We ran r2SCAN+rVV10 on the etch step (*Si)2SnF2 + HF(g) → (*Si)SnF3 + *SiH (HF breaking the Sn-Si back bond; once the site has reacted with 1 F2; Sn in place of the reacting Si atom) on dimerized Si(100)-(2×1) with one terminal Si-F bond per dimer atom (1.18 nm² slab model) and found that its r(Sn–F) (newly formed bond, product) is 1.90 Å and its r(Si–H) (newly formed bond, product) is 1.49 Å.